When Pd₁₂AuSn₃ in #123 is calculated with MACE-MPA-0 (machine-learned potential), the bulk modulus K is 142 GPa.
We ran optB88-vdW on kesterite Cu₂ZnGeS₄ and found that its bulk modulus K is 76 GPa.